Computed values

Calculations on an O atom (bonded to 3 Ga; 2.46 Å from the defect) at an O vacancy (charge 0; the missing O was bonded to 3 Ga; nearest metals Ga at 1.5 Å, Ga at 1.7 Å, Ga at 2.9 Å, Ga at 3.0 Å and Zn at 3.5 Å) in amorphous gallium-zinc oxide (5:1 Ga:Zn) with HSE06 on r2SCAN geometries (remark: such values missed their lab check; a learned potential made the glass) yield a quadrupole coupling C_Q of ¹⁷O of 6.01 MHz. Calculations on an O atom (bonded to 2 In and 1 Ga; 3.02 Å from the defect) at interstitial H (charge -1; as a hydroxyl; nearest metals Ga at 2.4 Å, In at 2.8 Å, In at 3.0 Å, In at 3.2 Å and Ga at 3.2 Å) in amorphous phase of In-Ga-Zn-O with 3:2:1 cation stoichiometry with LAK on r2SCAN geometries (remark: such values missed their lab check; a learned potential made the glass; it may ionize in a larger cell; metals trap two of the electrons, and in HSE06 such forms are almost never as stable as charge +1; includes a lasting rearrangement of the glass) yield a quadrupole coupling C_Q of ¹⁷O of 5.98 MHz. Calculations on an O atom (bonded to 3 Ga; 2.83 Å from the defect) at an O vacancy holding two H (charge +2; as one H on metal and a hydroxyl; the missing O was bonded to 3 Ga; nearest metals Ga at 1.9 Å, Ga at 1.9 Å, Ga at 3.1 Å, Ga at 3.8 Å and Ga at 3.9 Å) in amorphous indium-gallium oxide (1:5 In:Ga) with r²SCAN (remark: such values missed their lab check; a learned potential made the glass) yield a quadrupole coupling C_Q of ¹⁷O of 3.82 MHz and a field-gradient asymmetry η of 0.58. With LAK on r2SCAN geometries, we obtain for an O atom (bonded to 2 In and 2 Zn; 3.61 Å from the defect) at an O vacancy holding two H (charge 0; as two H on metals; the missing O was bonded to 3 In and 1 Zn; nearest metals In at 2.0 Å, In at 2.1 Å, Zn at 2.5 Å, In at 2.6 Å and Zn at 3.2 Å) in amorphous phase of In-Ga-Zn-O with 2:1:3 cation stoichiometry (remark: such values missed their lab check; a learned potential made the glass) a quadrupole coupling C_Q of ¹⁷O of -1.45 MHz. With LAK on r2SCAN geometries, we obtain for an O atom (bonded to 2 In and 1 Ga; 3.63 Å from the defect) at interstitial H (charge -1; as a hydroxyl; nearest metals In at 2.5 Å, In at 2.6 Å, Zn at 2.6 Å, Zn at 2.7 Å and Zn at 2.7 Å) in amorphous phase of In-Ga-Zn-O with 3:1:2 cation stoichiometry (remark: such values missed their lab check; a learned potential made the glass; metals trap two of the electrons, and in HSE06 such forms are almost never as stable as charge +1; includes a lasting rearrangement of the glass) a quadrupole coupling C_Q of ¹⁷O of 4.59 MHz. With LAK on r2SCAN geometries, we obtain for an O atom (bonded to 3 Ga; 3.29 Å from the defect) at an O vacancy (charge 0; the missing O was bonded to 1 In, 1 Ga and 1 Zn; nearest metals Ga at 1.5 Å, In at 1.6 Å, Zn at 2.2 Å, Ga at 3.3 Å and Ga at 3.6 Å) in amorphous phase of In-Ga-Zn-O with 1:4:1 cation stoichiometry (remark: such values missed their lab check; a learned potential made the glass) a quadrupole coupling C_Q of ¹⁷O of 4.10 MHz. With r²SCAN, we obtain for an O atom (bonded to 2 In and 2 Ga; 2.63 Å from the defect) at an O vacancy holding one H (charge -1; as H on metal; the missing O was bonded to 2 In and 1 Ga; nearest metals Ga at 1.8 Å, In at 2.0 Å, In at 2.4 Å, In at 3.4 Å and In at 3.5 Å) in amorphous In-Ga oxide (In:Ga = 2:1) (remark: such values missed their lab check; a learned potential made the glass; it may ionize in a larger cell; metals trap two of the electrons, and in HSE06 such forms are almost never as stable as charge +1; includes a lasting rearrangement of the glass) a quadrupole coupling C_Q of ¹⁷O of 1.87 MHz and a field-gradient asymmetry η of 0.85. Calculations on an O atom (bonded to 2 In and 2 Ga at 1.90 to 2.33 Å) in amorphous indium-gallium oxide (3:1 In:Ga) (defect-free quenched configuration #5) with r²SCAN (remark: such values missed their lab check; a learned potential made the glass) yield a quadrupole coupling C_Q of ¹⁷O of -2.45 MHz and a field-gradient asymmetry η of 0.49. Calculations on an O atom (neighbours In at 2.08 Å (which has 5 O), In at 2.14 Å (5 O), In at 2.17 Å (5 O); 3.99 Å from the defect) at interstitial H (charge -1; as H on metal; nearest metals In at 1.9 Å, In at 2.0 Å, Zn at 2.7 Å, In at 2.9 Å and In at 3.5 Å) in amorphous indium-zinc oxide (5:1 In:Zn) with r²SCAN (remark: such values missed their lab check; a learned potential made the glass; usually not the lowest form at this charge; includes a lasting rearrangement of the glass) yield a quadrupole coupling C_Q of ¹⁷O of 5.80 MHz and a field-gradient asymmetry η of 0.48. Calculations on an O atom (bonded to 2 Ga and 2 Zn at 1.82 to 2.50 Å) in amorphous gallium-zinc oxide (1:5 Ga:Zn) (defect-free quenched configuration #7) with r²SCAN (remark: such values missed their lab check; a learned potential made the glass; the sign means little, as η is near 1) yield a quadrupole coupling C_Q of ¹⁷O of -3.40 MHz and a field-gradient asymmetry η of 0.99. Calculations on an O atom (bonded to 1 In, 1 Ga and 1 Zn; 2.90 Å from the defect) at interstitial H (charge +1; as a hydroxyl; nearest metals Ga at 2.5 Å, Zn at 2.6 Å, Zn at 2.8 Å, In at 2.9 Å and In at 2.9 Å) in amorphous In-Ga-Zn oxide (In:Ga:Zn = 2:3:1) with r²SCAN (remark: such values missed their lab check; a learned potential made the glass) yield a quadrupole coupling C_Q of ¹⁷O of 4.05 MHz and a field-gradient asymmetry η of 0.42. Calculations on an O atom (bonded to 1 In, 1 Ga and 1 Zn; to 1 In, 1 Ga and 2 Zn without the defect; 2.11 Å from the defect) at an O vacancy (charge +2; the missing O was bonded to 2 In, 1 Ga and 1 Zn; nearest metals Ga at 2.1 Å, In at 2.3 Å, Zn at 2.6 Å, In at 3.1 Å and Zn at 3.3 Å) in amorphous In-Ga-Zn oxide (In:Ga:Zn = 1:2:1) with r²SCAN (remark: such values missed their lab check; a learned potential made the glass) yield a quadrupole coupling C_Q of ¹⁷O of 4.17 MHz and a field-gradient asymmetry η of 0.27. With HSE06 on r2SCAN geometries, we obtain for an O atom (bonded to 3 Zn at 1.85 to 1.89 Å) in amorphous indium-zinc oxide (1:3 In:Zn) (defect-free quenched configuration #6) (remark: such values missed their lab check; a learned potential made the glass) a quadrupole coupling C_Q of ¹⁷O of 4.81 MHz. With HSE06 on r2SCAN geometries, we obtain for an O atom (bonded to 1 In, 1 Ga and 1 Zn at 1.82 to 2.06 Å) in amorphous phase of In-Ga-Zn-O with 1:1:2 cation stoichiometry (defect-free quenched configuration #7) (remark: such values missed their lab check; a learned potential made the glass) a quadrupole coupling C_Q of ¹⁷O of 5.23 MHz. Calculations on an O atom (bonded to 4 In at 2.11 to 2.52 Å) in amorphous phase of In-Ga-Zn-O with 3:1:1 cation stoichiometry (defect-free quenched configuration #8) with HSE06 on r2SCAN geometries (remark: such values missed their lab check; a learned potential made the glass) yield a quadrupole coupling C_Q of ¹⁷O of 3.36 MHz. With r²SCAN, we obtain for an O atom (bonded to 2 Ga and 1 Zn; 3.27 Å from the defect) at an O vacancy (charge 0; the missing O was bonded to 2 Ga and 1 Zn; nearest metals Ga at 1.5 Å, Ga at 1.6 Å, Zn at 2.4 Å, Zn at 3.1 Å and Ga at 3.2 Å) in amorphous Ga-Zn oxide (Ga:Zn = 2:1) (remark: such values missed their lab check; a learned potential made the glass) a quadrupole coupling C_Q of ¹⁷O of 4.92 MHz and a field-gradient asymmetry η of 0.04. With HSE06 on r2SCAN geometries, we obtain for an O atom (bonded to 2 In and 1 Zn; 3.27 Å from the defect) at an O vacancy (charge +2; the missing O was bonded to 3 In; nearest metals In at 2.3 Å, In at 2.5 Å, In at 2.8 Å, In at 3.0 Å and In at 3.1 Å) in amorphous In-Ga-Zn oxide (In:Ga:Zn = 4:1:1) (remark: such values missed their lab check; a learned potential made the glass) a quadrupole coupling C_Q of ¹⁷O of 4.46 MHz. With HSE06 on r2SCAN geometries, we obtain for an O atom (bonded to 1 In, 1 Ga and 2 Zn; 3.56 Å from the defect) at an O vacancy (charge +2; the missing O was bonded to 1 In, 1 Ga and 2 Zn; nearest metals Zn at 1.9 Å, Ga at 2.0 Å, Zn at 2.4 Å, In at 2.5 Å and Ga at 3.2 Å) in amorphous-phase InGaZnO4 (remark: such values missed their lab check; a learned potential made the glass) a quadrupole coupling C_Q of ¹⁷O of -2.02 MHz. Calculations on an O atom (bonded to 2 In and 2 Zn; 2.38 Å from the defect) at an O vacancy holding two H (charge +2; as one H on metal and a hydroxyl; the missing O was bonded to 1 Ga and 3 Zn; nearest metals Ga at 1.6 Å, Zn at 2.1 Å, Zn at 2.1 Å, Zn at 2.6 Å and In at 3.4 Å) in amorphous phase of In-Ga-Zn-O with 1:3:6 cation stoichiometry with LAK on r2SCAN geometries (remark: such values missed their lab check; a learned potential made the glass) yield a quadrupole coupling C_Q of ¹⁷O of 1.63 MHz. Calculations on an O atom (bonded to 3 In and 1 Zn; 3.98 Å from the defect) at an O vacancy holding two H (charge 0; as two H on metals; the missing O was bonded to 4 Zn; nearest metals Zn at 1.9 Å, Zn at 1.9 Å, Zn at 1.9 Å, Zn at 2.2 Å and Ga at 3.5 Å) in amorphous phase of In-Ga-Zn-O with 5:1:6 cation stoichiometry with HSE06 on r2SCAN geometries (remark: such values missed their lab check; a learned potential made the glass) yield a quadrupole coupling C_Q of ¹⁷O of 2.35 MHz. With HSE06 on r2SCAN geometries, we obtain for an O atom (bonded to 2 Ga and 1 Zn; 3.73 Å from the defect) at interstitial H (charge +1; as a hydroxyl; nearest metals Ga at 2.3 Å, Zn at 2.4 Å, Ga at 2.4 Å, Ga at 2.6 Å and Zn at 2.7 Å) in amorphous Ga-Zn oxide (Ga:Zn = 1:2) (remark: such values missed their lab check; a learned potential made the glass) a quadrupole coupling C_Q of ¹⁷O of 5.98 MHz. Calculations on an O atom (bonded to 4 Ga at 1.93 to 2.10 Å) in amorphous-phase Ga2O3 (defect-free quenched configuration #7) with r²SCAN (remark: such values missed their lab check; a learned potential made the glass) yield a quadrupole coupling C_Q of ¹⁷O of -1.80 MHz and a field-gradient asymmetry η of 0.50. Calculations on an O atom (bonded to 2 In and 1 Ga; 2.72 Å from the defect) at an O vacancy holding two H (charge +2; as one H on metal and a hydroxyl; the missing O was bonded to 2 In and 1 Ga; nearest metals Ga at 1.8 Å, In at 2.3 Å, In at 2.9 Å, In at 3.7 Å and Ga at 3.7 Å) in amorphous In-Ga oxide (In:Ga = 1:1) with r²SCAN (remark: such values missed their lab check; a learned potential made the glass) yield a quadrupole coupling C_Q of ¹⁷O of 3.60 MHz and a field-gradient asymmetry η of 0.73. With r²SCAN, we obtain for an O atom (bonded to 1 In and 3 Zn at 1.96 to 2.11 Å) in amorphous In-Ga-Zn oxide (In:Ga:Zn = 1:1:4) (defect-free, quenched sample 6) (remark: such values missed their lab check; a learned potential made the glass) a quadrupole coupling C_Q of ¹⁷O of 3.16 MHz and a field-gradient asymmetry η of 0.62. With r²SCAN, we obtain for an O atom (bonded to 1 In, 1 Ga and 2 Zn; 2.93 Å from the defect) at an O vacancy holding two H (charge 0; as two H on metals; the missing O was bonded to 2 Ga and 2 Zn; nearest metals Zn at 1.9 Å, Ga at 2.0 Å, Ga at 2.1 Å, Zn at 2.4 Å and Zn at 3.4 Å) in amorphous In-Ga-Zn oxide (In:Ga:Zn = 1:3:2) (remark: such values missed their lab check; a learned potential made the glass) a quadrupole coupling C_Q of ¹⁷O of 4.11 MHz and a field-gradient asymmetry η of 0.21. Calculations on an O atom (of a hydroxyl; neighbours In at 2.21 Å (which has 6 O), In at 2.27 Å (5 O); H at 0.970 Å; 0.97 Å from the defect) at interstitial H (charge -1; as a hydroxyl; nearest metals Zn at 2.3 Å, In at 2.5 Å, In at 2.7 Å, In at 2.8 Å and In at 2.9 Å) in amorphous indium-zinc oxide (2:1 In:Zn) with LAK on r2SCAN geometries (remark: such values missed their lab check; a learned potential made the glass; it may ionize in a larger cell; metals trap two of the electrons, and in HSE06 such forms are almost never as stable as charge +1) yield a quadrupole coupling C_Q of ¹⁷O of -6.52 MHz and a field-gradient asymmetry η of 0.56. Calculations on an O atom (bonded to 1 In and 2 Ga at 1.89 to 2.02 Å) in amorphous indium-gallium oxide (1:2 In:Ga) (defect-free quenched configuration #7) with r²SCAN (remark: such values missed their lab check; a learned potential made the glass) yield a quadrupole coupling C_Q of ¹⁷O of 4.23 MHz and a field-gradient asymmetry η of 0.65. Calculations on an O atom (bonded to 4 In; 2.62 Å from the defect) at interstitial H (charge -1; as H on metal; nearest metals In at 1.9 Å, In at 2.0 Å, In at 2.6 Å, In at 3.2 Å and In at 3.5 Å) in amorphous In-Zn oxide (In:Zn = 1:1) with HSE06 on r2SCAN geometries (remark: such values missed their lab check; a learned potential made the glass; usually not the lowest form at this charge) yield a quadrupole coupling C_Q of ¹⁷O of -2.61 MHz. Calculations on an O atom (bonded to 2 Ga and 1 Zn; 2.87 Å from the defect) at an O vacancy with one H 3.9 Å away (charge -1; as H on metal; the missing O was bonded to 3 Ga; the metals nearest to the vacant site are Ga at 1.3 Å, Ga at 1.5 Å, Zn at 1.8 Å, Zn at 3.2 Å and Zn at 3.3 Å) in amorphous gallium-zinc oxide (1:1 Ga:Zn) with LAK on r2SCAN geometries (remark: such values missed their lab check; a learned potential made the glass; metals trap two of the electrons) yield a quadrupole coupling C_Q of ¹⁷O of -4.95 MHz.